Formula	Symmetry	Functional	Remark	top zone-centre optical mode [cm-1]
Ni6Al5Ga	Cmmm	DFT-PBEsol	without LO-TO splitting	371